DFT results

Task: estimate the optPBE-vdW result for Pd<sub>3</sub>Mg<sub>2</sub>Ca in P4/mmm (constrained to the CaMg<sub>2</sub>Ag<sub>3</sub> lattice).
Answer: density of states within about 0.2 eV of the Fermi level 0.409 states/eV per atom